DFT results

crystal & case & functional & remark & result \\
\hline
Mo$_{2}$Ta$_{5}$ & slab model of the (001) surface, ≈14-Å-thick layer, film plane {310} in the underlying cubic frame, outermost Ta exchanged for V & GGA-PBEsol & - & work function Φ 3.90 eV \\
Cr2B & (010) film, about 7 Å thick, with Mo for the outermost Cr & MS0 & doubtful & magnetic moment per atom 0.26 μ_B/atom \\